clean, 2×1-reconstructed (001) face of silicon, band of the bend of SiH bonded to two Cl and Ge (the lower in wavenumber of 2 such; one mode per cell) at the reacting site after the step SiH2Cl2(g) → SiHCl2* + H* (at neighbouring atoms of two dimers in one row (bare Ge and bare Ge)), cell area 2.4 nm² | r²SCAN+rVV10 (remark: not checked against measurements; this method's intensities are noisy on Si and Ge, and weak ones by twofold or more; the product may have lower forms) | per-cell infrared absorption intensity for light polarized normal to the surface 63 km/mol
α-cristobalite SiO2(101) with 4.9 single silanols per nm², band of the bend of OH bonded to Hf and Si (mixed with the Si-O stretch of OH bonded to Si; motion of the slab's own bonds; one mode per cell) at the reacting site after the step O-H* + Hf(OMe)4 → O-Hf(OMe)3* + MeOH, 1.6 nm² cell | GGA-PBEsol (remark: not checked against measurements; the product may have lower forms; rough, from few k-points) | infrared intensity per cell, sum of the two in-plane polarizations 120 km/mol
SiC(11-20) (4H polytype, otherwise H-capped), band of the antisymmetric deformation of SiH3 bonded to C (the higher in wavenumber of 2 such; one mode per cell) at the reacting site after the step SiH4(g) → SiH3* + H* (at two bonded surface atoms (bare Si and bare C)), cell area 1.1 nm² | r²SCAN+rVV10 (remark: not checked against measurements; the product may have lower forms) | per-cell infrared absorption intensity for light polarized normal to the surface 0.7 km/mol
hydroxylated m-HfO2(-111) with 2.3 terminal and 2.3 bridging OH groups per nm², band of the bend of OH bonded to two Hf (the lower in wavenumber of 2 such; one mode per cell) at the reacting site after the step OH* + aniline → NHPh* + H2O, cell area 1.3 nm² | r²SCAN+rVV10 (remark: not checked against measurements; the product may have lower forms) | per-cell infrared absorption intensity for light polarized normal to the surface 11 km/mol
β-phase Si3N4 (0001) surface with areal densities of 6.0 NH2/nm² and 6.0 NH/nm², band of the rock of CH3 bonded to N (the 2nd highest in wavenumber of 4 such; one mode per cell) at the reacting site after the step N-H* + SiMe2(NMe2)2 → N-SiMe2(NMe2)* + HNMe2, cell area 1.5 nm² | rev-vdW-DF2 (remark: not checked against measurements; the product may have lower forms) | per-cell infrared absorption intensity for light polarized normal to the surface 1.4 km/mol
hydroxyl-covered (0001) face of alpha-Al2O3 with 15.3 bridged OH groups/nm², band of the O-H stretch of OH bonded to two Al (the higher in wavenumber of 2 such; 3 modes per cell) at the reacting site before the step O-H* + HfI4 → O-HfI3* + HI, cell area 1.4 nm² | rev-vdW-DF2 (remark: not checked against measurements) | per-cell infrared absorption intensity for light polarized normal to the surface 30 km/mol
(3 NH2 + NH3)/AlN(0001) with one adsorbate atop every surface Al, band of the rock of NH2 bonded to Al (mixed with the torsion of NH2 bonded to Al; the 2nd highest in wavenumber of 3 such; 2 modes per cell), cell area 1.0 nm² | r²SCAN+rVV10 (remark: not checked against measurements; the slab has an unscreened polarization field) | per-cell infrared absorption intensity for light polarized normal to the surface 0.0 km/mol
hydroxylated hexagonal La2O3(0001) surface with 10.0 OH/nm², band of the bend of OH bonded to two La (the higher in wavenumber of 2 such; one mode per cell), cell area 1.2 nm² | GGA-PBEsol (remark: not checked against measurements; one of several forms of this termination) | per-cell infrared absorption intensity for light polarized normal to the surface 1.3 km/mol
(OH + H)/Ge(100)-(2×1) with one pair on every dimer and all pairs oriented alike along the row, band of the Ge-H stretch of GeH bonded to three Ge (4 modes per cell), cell area 1.3 nm² | rev-vdW-DF2 (remark: not checked against measurements) | per-cell infrared absorption intensity for light polarized normal to the surface 79 km/mol
bare Mo(110), band of the wag of NH2 bonded to two Mo (one mode per cell) at the reacting site after the step NH3 → NH2* + H* (NH3 dissociates at a bond to H), 1.1 nm² cell | r²SCAN+rVV10 (remark: not checked against measurements; the product may have lower forms) | per-cell infrared absorption intensity for light polarized normal to the surface 0.0 km/mol